{"compound": "FeMn₃PtNi₄", "space_group": "#44", "method": "GGA-PBEsol", "remark": "not the ground state", "mass density [g/cm^3]": 10.31, "mean NN distance [Å]": 2.454, "a [Å]": 3.597, "b-axis lattice constant [Å]": 7.624, "lattice parameter c [Å]": 7.640, "mean nearest-neighbour (NN) distance of platinum for a coordination number of 12 [Å]": 2.584}
{"compound": "CuSiSO2", "space_group": "Pmc21", "system": "at 1 GPa", "method": "rMS-RPBEl", "remark": "doubtful: the k-mesh, or the interpolation on it, may be too coarse", "maximum local spin moment [Bohr magnetons]": 0.261}
{"compound": "Ta₃Te", "space_group": "#223", "method": "PET-OMAD-S (machine-learned potential)", "E_form [eV atom⁻¹]": 0.01}
{"compound": "ZnAgRhH6", "space_group": "F-43m", "method": "GGA-PBEsol", "conduction-band effective mass [m_e]": 0.55}